crystal; symmetry; system; theory; remark; result
YRhP; P-62m, no. 189; -; PET-OMat-S (machine-learned potential); -; lowest optical phonon at the zone centre (negative if imaginary) 75.33 cm⁻¹
Ti6HfAl; P-6m2; +1% biaxial strain in the (0001) plane; PBEsol; -; "density of states within about 0.2 eV of the Fermi level 0.918 states/eV per atom; energy relative to the unstrained cell 2.355 meV/atom; mean in-plane stress, positive in tension 2.049 GPa"
SrCu2Si; P6_3/mmc, no. 194; -; OFR2; -; density of states within about 0.2 eV of the Fermi level 0.350 states/eV per atom
RaAu2I6; I4/mmm; -; PBEsol; -; elastic Debye temperature 115.1 K
HgSn4S5; R-3m, no. 166; in the unit cell of PbSn4S5; PBEsol; -; density of states within about 0.2 eV of the Fermi level 0.079 states/eV per atom
Tl2VF6; Fm-3m, no. 225; +1.6% strain along [111], no Poisson relaxation; PBEsol+SOC; -; net moment 0.11 μB per atom
CsTlO2; R-3m; -1.5% biaxial strain in the (0001) plane; LDA; -; static permittivity 15.5
LaFClI; R3m; +1.5% biaxial strain in the (0001) plane; PET-MAD-S 1.6+D3(BJ) (machine-learned potential); -; "energy relative to the unstrained cell 2.848 meV/atom; mean in-plane stress, positive in tension 1.559 GPa"
GaClBr2; P1, no. 1; -; r²SCAN+D3(BJ); without LO-TO splitting; top optical phonon 282 cm⁻¹
hexagonal Pd2Ge; P-62m, no. 189; +3% biaxial strain parallel to (0001); r2SCAN; -; volume 15.1 Å³ per atom
SrZrCu2; P4/mmm; -; PET-OMat-S (machine-learned potential); -; energy of formation -0.01 eV per atom
CdInAsS; R3m, no. 160; +1.5% strain along [0001], no Poisson relaxation; r2SCAN; -; "energy relative to the unstrained cell 1.726 meV/atom; uniaxial stress, positive in tension 1.516 GPa"
NbWIrCu; Pmm2; -; r²SCAN+SOC; -; volume 14.8 Å³ per atom
Pd; Fm-3m, no. 225; -1.5% biaxial strain parallel to (111); LDA; -; "resistivity times mean free path, ρλ (in the basal plane) 3.761 10⁻¹⁶ Ω m²; resistivity times mean free path, ρλ (along c) 4.846 10⁻¹⁶ Ω m²; energy relative to the unstrained cell 7.105 meV/atom; mean in-plane stress, positive in tension -6.021 GPa"
Pd3Sn2S2; R-3m, no. 166; -; LDA; -; volume 18.4 Å³ per atom
HgCd4SSe4; R3m, no. 160; in the unit cell of HgZn4SSe4; PBEsol; without LO-TO splitting; top optical phonon 346 cm⁻¹